Task: estimate the HISS result for the (11-20) surface of FeCN2 (space group P63/mmc) (4.6 Å film) (remark: not the ground state).
Answer: magnetization M 1.00 Bohr magnetons per atom

Q: What does optPBE-vdW give for a (10-11) slab of BaFe2H6 (about 9 Å thick (on the ordered crystal's own axes))?
A: The magnetization M is 0.53 Bohr magnetons per atom.